DFT results

With r2SCAN with spin–orbit coupling, we obtain for CsRbB2Br8 [P-3, trigonal] an energy separation of the spin-split valence bands of 0.00 meV, a valence-band spin-splitting coefficient α of 0.00 eV Å, a magnitude of the conduction-band spin splitting of 0.00 meV and a CB spin-splitting coefficient α of 0.00 eV Å.
With r2SCAN meta-GGA, we obtain for Sr2Pd4CuP3 [P-4m2, tetragonal] an ε2 at 3 eV excluding the intraband (Drude) term of 7.0 and an ε2 at 5 eV excluding the intraband (Drude) term of 5.8.